At the DFT-r2SCAN level, a regular C-C bond with added O near the interface of SiO2 on the polar faces of 4H-SiC (model 4) (1.1 Å into the 4H-SiC from interface 1, the Si face, (0001), of 4H-SiC against SiO2) (remark: one site in one model; the defect moves or rebonds away from this site; not checked against measurements) shows a passivation energy E_pass vs. O2 molecules at E_F = E_v + E_g/2 of 4H-SiC (exothermic if negative) of -1.59 eV and a passivation reaction energy (negative if exothermic) from H2O, releasing H2 (Fermi level at mid-gap of 4H-SiC) of 0.90 eV.